Crystal	Method	Remark	Thermochemical threshold energy at 0 K [eV]
the gas-phase dissociative electron attachment e⁻ + Y(NH2) → Y + NH2⁻	PBE0-D3(BJ)//ωB97X-D3(BJ)	not checked against measurements; an atom's spin-orbit lowering may be too small	3.60
RuCl2 + H⁺ + 2e⁻ channel in the electron ionization of gas-phase RuHCl2	CCSD(T)//ωB97X-D3(BJ)	not checked against measurements	15.89
MoOF3⁺ formation from gas-phase MoOF4 (e⁻ + MoOF4 → MoOF3⁺ + F + 2e⁻)	r²SCAN-D4//ωB97X-D3(BJ)	not checked against measurements	13.59
electron-induced dipolar dissociation of gaseous InF(NH2)2 into InF(NH2)⁺ and NH2⁻	PBE0-D3(BJ)//ωB97X-D3(BJ)	not checked against measurements	10.05
the gas-phase dissociative electron attachment e⁻ + PH2(SH) → PH(SH)⁻ + H	B2GP-PLYP-D3(BJ)//ωB97X-D3(BJ)	not checked against measurements	1.86
V(OH)2⁺ formation from gas-phase VO(OH)2 (e⁻ + VO(OH)2 → V(OH)2⁺ + O + 2e⁻)	CCSD(T)//ωB97X-D3(BJ)	not checked against measurements; some of this molecule's thresholds have a large triples correction	13.92
gas-phase dissociative electron attachment e⁻ + SiMe(vinyl) → SiMe⁻ + C2H3	B2GP-PLYP-D3(BJ)//ωB97X-D3(BJ)	not checked against measurements	2.88
gas-phase dissociative electron attachment e⁻ + SnH3(OiPr) → SnH2(OiPr)⁻ + H	PBE0-D3(BJ)//ωB97X-D3(BJ)	not checked against measurements	0.86